Computed values

amorphous indium gallium zinc oxide with an atomic ratio of In:Ga:Zn = 1:1:2, H atom (neighbours Ga at 1.72 Å (which has 4 O), In at 1.88 Å (5 O); nearest O at 2.46 and 2.47 Å) at interstitial H (charge -1; as H on metal; nearest metals Ga at 1.7 Å, In at 1.9 Å, Zn at 2.7 Å, In at 3.1 Å and Zn at 3.2 Å) | r2SCAN meta-GGA (remark: such values missed their lab check, which had only other elements; a learned potential made the glass; usually not the lowest form at this charge) | quadrupole coupling C_Q of ²H 0.077 MHz | field-gradient asymmetry η 0.14
a-InGaO (In:Ga = 1:1), H atom (neighbours In at 1.83 Å (which has 5 O); nearest O at 2.53 and 2.68 Å) at interstitial H (charge -1; as H on metal; nearest metals In at 1.8 Å, Ga at 2.3 Å, Ga at 2.9 Å, In at 3.0 Å and Ga at 3.2 Å) | LAK on r²SCAN geometries (remark: such values missed their lab check, which had only other elements; a learned potential made the glass; usually not the lowest form at this charge) | quadrupole coupling C_Q of ²H 0.044 MHz | field-gradient asymmetry η 0.16
amorphous In-Ga-Zn oxide (In:Ga:Zn = 4:2:3), H atom (of a hydroxyl; nearest O at 1.013 and 1.58 Å; its O has In at 2.08 Å (which has 5 O), In at 2.10 Å (6 O)) at interstitial H (charge -1; as a hydroxyl; nearest metals In at 2.6 Å, In at 2.7 Å, In at 2.8 Å, In at 2.8 Å and Zn at 3.1 Å) | LAK on r²SCAN geometries (remark: such values missed their lab check, which had only other elements; a learned potential made the glass; it may ionize in a larger cell; metals trap two of the electrons, and in HSE06 such forms are almost never as stable as charge +1; includes a lasting rearrangement of the glass) | quadrupole coupling C_Q of ²H 0.160 MHz | field-gradient asymmetry η 0.15
InGaZnO4 quenched into the amorphous state at 3 K ps⁻¹, H atom (neighbours Ga at 1.53 Å (which has 3 O); nearest O at 2.48 and 2.49 Å) at an O vacancy holding one H (charge -1; as H on metal; the missing O was bonded to 3 Ga; nearest metals Ga at 1.9 Å, Ga at 2.4 Å, Ga at 2.5 Å, Ga at 2.7 Å and Zn at 3.4 Å) | r2SCAN meta-GGA (remark: such values missed their lab check, which had only other elements; a learned potential made the glass; it may ionize in a larger cell; metals trap two of the electrons, and in HSE06 such forms are almost never as stable as charge +1) | quadrupole coupling C_Q of ²H 0.090 MHz | field-gradient asymmetry η 0.04
amorphous indium gallium zinc oxide with an atomic ratio of In:Ga:Zn = 3:1:2, H atom (of a hydroxyl; nearest O at 0.971 and 2.22 Å; its O has Zn at 2.08 Å (which has 4 O), In at 2.24 Å (6 O), In at 2.24 Å (5 O)) at interstitial H (charge -1; as a hydroxyl; nearest metals Zn at 2.4 Å, Zn at 2.4 Å, In at 2.6 Å, In at 2.7 Å and In at 2.9 Å) | HSE06 on r²SCAN geometries (remark: such values missed their lab check, which had only other elements; a learned potential made the glass; the structure isn't a minimum in HSE06; it may ionize in a larger cell; metals trap two of the electrons, and in HSE06 such forms are almost never as stable as charge +1; includes a lasting rearrangement of the glass) | quadrupole coupling C_Q of ²H 0.284 MHz | field-gradient asymmetry η 0.04
amorphous indium gallium zinc oxide with an atomic ratio of In:Ga:Zn = 3:2:1, H atom (neighbours In at 1.79 Å (which has 4 O), Zn at 1.92 Å (4 O); nearest O at 2.52 and 2.75 Å) at an O vacancy holding two H (charge +2; as one H on metal and a hydroxyl; the missing O was bonded to 2 In and 1 Zn; nearest metals In at 1.9 Å, Zn at 2.3 Å, In at 2.6 Å, Ga at 2.9 Å and Ga at 3.3 Å) | HSE06 on r²SCAN geometries (remark: such values missed their lab check, which had only other elements; a learned potential made the glass) | quadrupole coupling C_Q of ²H 0.067 MHz | field-gradient asymmetry η 0.13
amorphous In-Ga-Zn oxide (In:Ga:Zn = 5:1:6), H atom (of a hydroxyl; nearest O at 0.971 and 2.18 Å; its O has Zn at 2.05 Å (which has 4 O), In at 2.10 Å (6 O), In at 2.54 Å (6 O)) at interstitial H (charge +1; as a hydroxyl; nearest metals Zn at 2.2 Å, Zn at 2.5 Å, In at 2.6 Å, In at 2.7 Å and Ga at 2.9 Å) | HSE06 on r²SCAN geometries (remark: such values missed their lab check, which had only other elements; a learned potential made the glass) | quadrupole coupling C_Q of ²H 0.285 MHz | field-gradient asymmetry η 0.01
amorphous In-Zn oxide (In:Zn = 1:1), H atom (of a hydroxyl; nearest O at 0.986 and 1.74 Å; its O has In at 2.16 Å (which has 6 O), In at 2.18 Å (5 O)) at interstitial H (charge -1; as a hydroxyl; nearest metals In at 2.6 Å, In at 2.6 Å, Zn at 2.7 Å, In at 2.7 Å and In at 2.9 Å) | LAK on r²SCAN geometries (remark: such values missed their lab check, which had only other elements; a learned potential made the glass; it may ionize in a larger cell; metals trap two of the electrons, and in HSE06 such forms are almost never as stable as charge +1) | quadrupole coupling C_Q of ²H 0.233 MHz | field-gradient asymmetry η 0.07
amorphous In-Ga oxide (In:Ga = 3:1), H atom (neighbours In at 1.89 Å (which has 5 O), In at 1.97 Å (5 O); nearest O at 2.52 and 2.57 Å) at interstitial H (charge -1; as H on metal; nearest metals In at 1.9 Å, In at 2.0 Å, Ga at 3.0 Å, In at 3.1 Å and In at 3.4 Å) | HSE06 on r²SCAN geometries (remark: such values missed their lab check, which had only other elements; a learned potential made the glass; usually not the lowest form at this charge; includes a lasting rearrangement of the glass) | quadrupole coupling C_Q of ²H 0.063 MHz | field-gradient asymmetry η 0.07
amorphous indium gallium zinc oxide with an atomic ratio of In:Ga:Zn = 2:1:2, H atom (neighbours Zn at 1.54 Å (which has 3 O), Zn at 1.94 Å (4 O); nearest O at 2.48 and 2.51 Å) at interstitial H (charge -1; as H on metal; nearest metals Zn at 1.5 Å, Zn at 1.9 Å, Zn at 2.3 Å, In at 2.7 Å and Zn at 3.3 Å) | r2SCAN meta-GGA (remark: such values missed their lab check, which had only other elements; a learned potential made the glass; usually not the lowest form at this charge; includes a lasting rearrangement of the glass) | quadrupole coupling C_Q of ²H 0.070 MHz | field-gradient asymmetry η 0.21
a-InZnO (In:Zn = 1:3), H atom (of a hydroxyl; nearest O at 0.969 and 2.31 Å; its O has Zn at 1.98 Å (which has 4 O), Zn at 2.05 Å (4 O), Zn at 2.21 Å (4 O)) at interstitial H (charge +1; as a hydroxyl; nearest metals Zn at 2.4 Å, Zn at 2.4 Å, Zn at 2.5 Å, Zn at 2.9 Å and Zn at 2.9 Å) | r2SCAN meta-GGA (remark: such values missed their lab check, which had only other elements; a learned potential made the glass) | quadrupole coupling C_Q of ²H 0.292 MHz | field-gradient asymmetry η 0.06
amorphous indium gallium zinc oxide with an atomic ratio of In:Ga:Zn = 10:1:1, H atom (neighbours In at 1.80 Å (which has 5 O), In at 1.83 Å (5 O); nearest O at 2.60 and 2.64 Å) at interstitial H (charge -1; as H on metal; nearest metals In at 1.8 Å, In at 1.8 Å, In at 3.2 Å, In at 3.3 Å and In at 3.5 Å) | LAK on r²SCAN geometries (remark: such values missed their lab check, which had only other elements; a learned potential made the glass; usually not the lowest form at this charge; includes a lasting rearrangement of the glass) | quadrupole coupling C_Q of ²H 0.099 MHz | field-gradient asymmetry η 0.04